Calculated properties

| compound | space group | case | theory | remark | isotropic ⁹¹Zr HFCC [MHz] |
|---|---|---|---|---|---|
| monoclinic ZrO2 | P2_1/c, monoclinic | scandium-for-zirconium substitution, charge 0, spin 1/2, about C1 symmetry, nucleus: Zr with 7 O at 2.05 to 2.26 Å, 2.26 Å from the atom with the most spin | DD-PBE0 on HSE06 geometries | a lower, rearranged state exists; the isotropic part is numerically unsure by about 3 MHz; the isotropic part lacks core polarization | 8.06 |